{"compound": "α-aluminum oxide", "system": "C(O)–V(O) center, charge +1, spin 1/2, about C1 symmetry, nucleus: Al with 5 O at 1.84 to 2.06 Å and 1 C at 2.08 Å, 2.08 Å from the atom with the most spin", "method": "PBEsol on HSE06 geometries", "quadrupole coupling constant CQ(²⁷Al) [MHz]": -6.03, "local spin population from Voronoi analysis [electrons]": 0.043}